When a vacant oxygen site to which H and F have been added near the boundary between an amorphous SiO₂ film and the underlying amorphous InGaZnO₄ (model #2) (0.5 Å into the amorphous InGaZnO4 from interface 1) is calculated with HSE06 hybrid DFT (remark: one site in one model; includes a wider rearrangement of the stack; a lower structure may be missing; not checked against measurements), the passivation reaction energy, atom exchange with H₂ and F₂ molecules, negative for an exothermic reaction, with the Fermi level at mid-gap of amorphous InGaZnO₄ is -5.39 eV and the passivation reaction energy (negative if exothermic) from HF (Fermi level at mid-gap of amorphous InGaZnO4) is -2.48 eV.
When V_O with H and F added, near the amorphous Al₂O₃/amorphous InGaZnO₄ interface (0.4 Å into the amorphous Al2O3 from interface 2) is calculated with HSE06 hybrid DFT (remark: one site in one model; includes a wider rearrangement of the stack; an unsure charge correction; a lower structure may be missing; not checked against measurements), the passivation reaction energy, atom exchange with H₂ and F₂ molecules, negative for an exothermic reaction, with the Fermi level at mid-gap of amorphous InGaZnO₄ is -4.86 eV and the passivation reaction energy (negative if exothermic) from HF (Fermi level at mid-gap of amorphous InGaZnO4) is -1.95 eV.